| Formula | Case | Theory | Remark | Reaction energy (from the separated reactants to the adsorbed products) [eV] |
|---|---|---|---|---|
| amorphous SiO₂ with 4.1 OH/nm² | reaction [C3H8Si]H* + RuO4 → [C3H8Si]ORuO2(OH)* at a full inhibitor layer of (dimethylamino)trimethylsilane (bound by SiMe3(NMe2) + H* → SiC3H9* + C2H7N; 2.8 per nm²), 1.45 nm² surface unit cell | rev-vdW-DF2//r2SCAN+rVV10 | not checked against measurements; one patch of a glass that a learned potential made; the slab has a lower form | -0.46 |